Calculated properties

Calculations on Rb2LiAuH6 (I4/mmm, no. 139) with HSE06 yield a mean electron mass of 0.89 m_e.

With HSE06, we obtain for Mg2BeCd3Te6 (P3m1, no. 156) a mean electron mass of 0.15 m_e.

With PBEsol, we obtain for Cs2MgBr2Cl2 (I4/mmm) a mean electron mass of 0.38 m_e.

With WC, we obtain for Pb3ZrTi2O9 (Cmmm, no. 65) (at 6 GPa) (remark: doubtful) a mean electron mass of 0.65 m_e.

With HLE16, we obtain for Li3AgI4 (Pc) a mean electron mass of 0.60 m_e.

With r2SCAN, we obtain for ordered CaSn0.5Si0.5P2 (I-4, no. 82) (on the lattice of Cd2SnSiP4) (remark: doubtful) a mean electron mass of 0.76 m_e.

With r2SCAN, we obtain for Cs2TeCl2Br4 (I4/mmm, no. 139) a mean electron mass of 0.52 m_e.

Calculations on Ba3Ti2O7 (Imm2, no. 44) (-3% biaxial strain in the (010) plane, other dimensions held) with r2SCAN yield a mean electron mass of 0.65 m_e.

With r2SCAN, we obtain for ScBr2I (C2/m) (-2.4% biaxial strain in the (001) plane) a mean electron mass of 1.28 m_e.

Calculations on Sn2HfS4Se2 (C2/m) with HSE06+D3(BJ) yield a mean electron mass of 0.83 m_e.

Calculations on Pb4Sn2STe5 (P3m1) with TASK (remark: doubtful) yield a mean electron mass of 0.28 m_e.

With HSE06, we obtain for C4H10Cl2N10Zn (C2/c, no. 15) (at 4 GPa) (remark: doubtful) a mean electron mass of 8.03 m_e.